Computed values

Formula  System  Method  Remark  Result
oxidative attack of HO₂⁻ on the Si–Si bond of the SiH₂(SiH₃)–SiH₃ cluster model of Si in water  3 more waters included explicitly, 1 mol dm⁻³ etchant, oxidation proceeds stepwise  PBE0-D3(BJ)/SMD//B3LYP-D4  this method missed its lab check; the change with temperature is unreliable  log10 of the Eyring rate per bond in s⁻¹ (80 °C, 1 mol/L of etchant) 5.2
H₂SO₄-assisted hydrolysis of the Si–O bond in the SiO₂ cluster model Si(OSiH₃)₂F-OSiH₃ in aqueous solution  with 3 extra water molecules treated explicitly, 1 mol L⁻¹ preassembled etchant, via an associative pathway  LC-ωPBE-D3(BJ)/SMD//B3LYP-D4  this method missed its lab check; the change with temperature is unreliable  log10 of the Eyring rate per bond in s⁻¹ (80 °C, 1 mol/L of preassociated etchant) 0.9; log10 of the Eyring rate per bond in s⁻¹ (160 °C, 1 mol/L of preassociated etchant) 1.2
wet-etch step in which aqueous HF₂⁻ breaks the Si-O bond of Si(OH)₂-O in a Si(OH)₂O(SiH₂O) ring model of strained SiO₂  plus 3 explicit H2O, etchant conc. 1 M, proceeding associatively  PBE0-D3(BJ)/SMD//B3LYP-D4  this method missed its lab check; the change with temperature is unreliable  log10 of the Eyring rate per bond in s⁻¹ (80 °C, 1 mol/L of etchant) 8.0
the aqueous cleavage of the Si-Ge bond of Si(GeH3)(OH)2-GeH3 (a cluster model of SiGe) by HCl  3 further explicit waters, etchant at 1 mol/L, its parts already together, direct path with no adduct  ωB97M-V/C-PCM//B3LYP-D4  this method missed its lab check; the change with temperature is unreliable; ωB97M-V's barriers for Ge and SiGe are far above those from measured etch rates  log10 of the Eyring rate per bond in s⁻¹ (80 °C, 1 mol/L of preassociated etchant) -3.9